Q: What does r2SCAN meta-GGA give for ZnAg4Mn3O8 in C2/m, no. 12?
A: The magnetic moment per atom is 0.69 μ_B/atom.